Simulation summary

InGaZnO<sub>4</sub> (amorphous, low density, 5.53 g/cm³), O atom (bonded to 1 Ga and 2 Zn; to 1 Ga and 3 Zn without the defect; 3.27 Å from the defect) at interstitial H (charge +1; as a hydroxyl; nearest metals Zn at 2.4 Å, Ga at 2.7 Å, Zn at 2.8 Å, Ga at 2.8 Å and Zn at 2.9 Å)
functional: HSE06 on r2SCAN geometries
remark: such values missed their lab check; a learned potential made the glass
quadrupole coupling C_Q of ¹⁷O: 3.98 MHz

amorphous In-Ga-Zn oxide (In:Ga:Zn = 5:1:6), O atom (bonded to 1 Ga and 2 Zn at 1.84 to 1.98 Å), defect-free, quenched sample 6
functional: LAK on r2SCAN geometries
remark: such values missed their lab check; a learned potential made the glass
quadrupole coupling C_Q of ¹⁷O: 4.89 MHz

amorphous Ga-Zn mixed oxide with a molar Ga-to-Zn ratio of 2:1, O atom (bonded to 2 Ga and 1 Zn at 1.85 to 1.95 Å), defect-free, quenched sample 4
functional: LAK on r2SCAN geometries
remark: such values missed their lab check; a learned potential made the glass
quadrupole coupling C_Q of ¹⁷O: 5.48 MHz

amorphous indium gallium zinc oxide with an atomic ratio of In:Ga:Zn = 2:3:1, O atom (bonded to 2 In and 1 Ga; to 3 In and 1 Ga without the defect; 2.98 Å from the defect) at an O vacancy holding one H (charge -1; as H on metal; the missing O was bonded to 3 In and 1 Ga; nearest metals Ga at 2.0 Å, In at 2.3 Å, In at 2.3 Å, In at 2.4 Å and Ga at 2.8 Å)
functional: HSE06 on r2SCAN geometries
remark: such values missed their lab check; a learned potential made the glass; it may ionize in a larger cell; metals trap two of the electrons, and in HSE06 such forms are almost never as stable as charge +1; includes a lasting rearrangement of the glass
quadrupole coupling C_Q of ¹⁷O: 5.29 MHz

amorphous In-Ga mixed oxide with a molar In-to-Ga ratio of 1:2, O atom (bonded to 3 Ga; 3.09 Å from the defect) at interstitial H (charge +1; as a hydroxyl; nearest metals Ga at 2.3 Å, Ga at 2.5 Å, Ga at 2.6 Å, In at 2.8 Å and In at 2.9 Å)
functional: HSE06 on r2SCAN geometries
remark: such values missed their lab check; a learned potential made the glass
quadrupole coupling C_Q of ¹⁷O: 5.60 MHz

amorphous In-Zn mixed oxide with a molar In-to-Zn ratio of 2:1, O atom (bonded to 3 In and 1 Zn; 2.92 Å from the defect) at interstitial H (charge +1; as a hydroxyl; nearest metals Zn at 2.4 Å, In at 2.5 Å, In at 2.6 Å, In at 2.7 Å and Zn at 2.8 Å)
functional: HSE06 on r2SCAN geometries
remark: such values missed their lab check; a learned potential made the glass
quadrupole coupling C_Q of ¹⁷O: 1.41 MHz

amorphous indium gallium zinc oxide with an atomic ratio of In:Ga:Zn = 2:1:3, O atom (bonded to 2 In and 1 Zn at 1.97 to 2.10 Å), defect-free, quenched sample 3
functional: LAK on r2SCAN geometries
remark: such values missed their lab check; a learned potential made the glass
quadrupole coupling C_Q of ¹⁷O: 4.05 MHz

amorphous Ga-Zn oxide (Ga:Zn = 5:1), O atom (bonded to 3 Ga; 2.39 Å from the defect) at interstitial H (charge +1; as a hydroxyl; nearest metals Ga at 2.4 Å, Ga at 2.5 Å, Ga at 2.9 Å, Ga at 3.0 Å and Ga at 3.0 Å)
functional: r2SCAN meta-GGA
remark: such values missed their lab check; a learned potential made the glass
quadrupole coupling C_Q of ¹⁷O: -3.76 MHz
field-gradient asymmetry η: 0.65

amorphous indium gallium zinc oxide with an atomic ratio of In:Ga:Zn = 3:1:2, O atom (bonded to 3 In and 1 Ga; 3.72 Å from the defect) at an O vacancy holding two H (charge +2; as one H on metal and a hydroxyl; the missing O was bonded to 1 In and 2 Zn; nearest metals Zn at 1.9 Å, Zn at 2.0 Å, In at 2.1 Å, In at 3.3 Å and Ga at 3.4 Å)
functional: HSE06 on r2SCAN geometries
remark: such values missed their lab check; a learned potential made the glass
quadrupole coupling C_Q of ¹⁷O: 1.79 MHz

amorphous In-Zn oxide (In:Zn = 5:1), O atom (bonded to 4 In; 2.41 Å from the defect) at interstitial H (charge -1; as H on metal; nearest metals In at 1.9 Å, In at 2.0 Å, In at 2.9 Å, Zn at 3.1 Å and Zn at 3.4 Å)
functional: LAK on r2SCAN geometries
remark: such values missed their lab check; a learned potential made the glass; usually not the lowest form at this charge; the sign means little, as η is near 1
quadrupole coupling C_Q of ¹⁷O: 0.89 MHz

amorphous In-Ga mixed oxide with a molar In-to-Ga ratio of 2:1, O atom (bonded to 2 In and 1 Ga at 1.90 to 2.21 Å), defect-free, quenched sample 3
functional: LAK on r2SCAN geometries
remark: such values missed their lab check; a learned potential made the glass
quadrupole coupling C_Q of ¹⁷O: 4.24 MHz

amorphous indium gallium zinc oxide with an atomic ratio of In:Ga:Zn = 1:3:6, O atom (bonded to 1 In and 2 Ga; to 1 In, 2 Ga and 1 Zn without the defect; 3.69 Å from the defect) at interstitial H (charge +1; as a hydroxyl; nearest metals Zn at 2.3 Å, Zn at 2.4 Å, Zn at 2.5 Å, Zn at 2.6 Å and In at 2.8 Å)
functional: HSE06 on r2SCAN geometries
remark: such values missed their lab check; a learned potential made the glass; includes a lasting rearrangement of the glass
quadrupole coupling C_Q of ¹⁷O: 4.52 MHz

amorphous In-Zn mixed oxide with a molar In-to-Zn ratio of 1:3, O atom (bonded to 1 In and 3 Zn; 3.35 Å from the defect) at interstitial H (charge +1; as a hydroxyl; nearest metals Zn at 2.4 Å, In at 2.5 Å, Zn at 2.5 Å, In at 2.6 Å and Zn at 3.0 Å)
functional: HSE06 on r2SCAN geometries
remark: such values missed their lab check; a learned potential made the glass
quadrupole coupling C_Q of ¹⁷O: 1.03 MHz

amorphous In-Ga mixed oxide with a molar In-to-Ga ratio of 1:5, O atom (bonded to 1 In and 2 Ga at 1.80 to 2.07 Å), defect-free, quenched sample 8
functional: r2SCAN with semicore states
remark: such values missed their lab check; a learned potential made the glass
quadrupole coupling C_Q of ¹⁷O: 4.97 MHz

amorphous indium gallium zinc oxide with an atomic ratio of In:Ga:Zn = 1:4:1, O atom (bonded to 2 Ga and 1 Zn; to 2 Ga and 2 Zn without the defect; 2.71 Å from the defect) at interstitial H (charge -1; as a hydroxyl; nearest metals Ga at 2.5 Å, Ga at 2.5 Å, Ga at 2.7 Å, Ga at 2.9 Å and Zn at 2.9 Å)
functional: r2SCAN meta-GGA
remark: such values missed their lab check; a learned potential made the glass; metals trap two of the electrons, and in HSE06 such forms are almost never as stable as charge +1; includes a lasting rearrangement of the glass
quadrupole coupling C_Q of ¹⁷O: 5.71 MHz
field-gradient asymmetry η: 0.82

amorphous indium gallium zinc oxide with an atomic ratio of In:Ga:Zn = 10:1:1, O atom (bonded to 2 In and 1 Ga; 2.02 Å from the defect) at interstitial H (charge -1; as a hydroxyl; nearest metals Ga at 2.7 Å, Zn at 2.7 Å, In at 2.8 Å, In at 3.0 Å and In at 3.2 Å)
functional: HSE06 on r2SCAN geometries
remark: such values missed their lab check; a learned potential made the glass; it may ionize in a larger cell; metals trap two of the electrons, and in HSE06 such forms are almost never as stable as charge +1; includes a lasting rearrangement of the glass
quadrupole coupling C_Q of ¹⁷O: 4.19 MHz